Simulation summary

formula  system  method  remark  defect-induced initial-state Si 2p core-level shift for one atom 3.2 Å from the defect center [eV]  defect-induced Si 2p core-level binding energy shift (initial-state approximation, mean of 2 atoms at 3.3 Å from the defect centre) [eV]  initial-state contribution to the defect-induced O 1s binding-energy shift ΔE_B of an individual atom 3.7 Å from the defect center (algebraically lower of 2 distinct shifts at that distance) [eV]  initial-state ΔBE(O 1s) due to the defect (single atom, higher ΔBE of 2 site types 3.7 Å from defect center) [eV]  defect-induced initial-state Si 2p core-level shift for one atom 3.7 Å from the defect center [eV]  defect-induced initial-state O 1s core-level shift for one atom 3.9 Å from the defect center [eV]
SiO₂-covered Si(110)  interstitial H (charge +1; 0.6 Å into the Si from the interface; nearest its centre are H at 0.0 Å, Si at 1.6 Å and Si at 1.6 Å) in a stack  PBEsol on HSE06 geometries  atoms' shifts narrowly missed their lab check; one small model of the interface  0.43  0.51  0.29  0.45  0.33  0.30